DFT results

## Ag₂CdGeSe₂Te₂ [C2], uniaxial strain ∥ [010]: +1%
r²SCAN results
frequency of the lowest Γ-point optical mode (negative values denote imaginary frequencies): 27.80 cm-1

## SnHgS₂ [P3m1]
GGA-PBEsol results
frequency of the lowest Γ-point optical mode (negative values denote imaginary frequencies): 19.18 cm-1

## Mg₂H₂O₃ [P3̄m1]
r²SCAN+D3(BJ)-ATM results
atomic volume: 8.4 Å3/atom

## LaYRhGe [Amm2]
HSE results
DOS near E_F (about ±0.2 eV): 0.494 states/eV per atom
average electron speed at the Fermi level: 3.668 10⁵ m/s
VRH shear modulus G: 38.18 GPa
aggregate Young's modulus Y (VRH): 98.63 GPa
ν_VRH: 0.292
longitudinal acoustic velocity (polycrystalline average): 4.302 km s⁻¹

## V₂Ru₅Ir [Amm2]
optB86b-vdW results
remark: doubtful: it includes the strain energy of another functional's geometry
ΔH_f: -0.19 eV per atom

## MgPt₂Zn₂Ga₂ [R3̄m]
GGA-PBEsol results
C33: 199.8 GPa
C44: 24.86 GPa
ν_VRH: 0.358
longitudinal acoustic velocity (polycrystalline average): 4.153 km s⁻¹
isotropic aggregate V_S: 1.954 km s⁻¹
Debye characteristic temperature from elastic data: 261.5 K

## BeZn3S4 [P-43m]
PBEsol+D3 results
theoretical energy band gap: 2.67 eV

## CaMgZn₂Al [I4̄m2], +1.5% (001) biaxial strain
r²SCAN results
DOS near E_F (about ±0.2 eV): 0.458 states/eV per atom
mean in-plane normal stress in the tension-positive convention: 1.154 GPa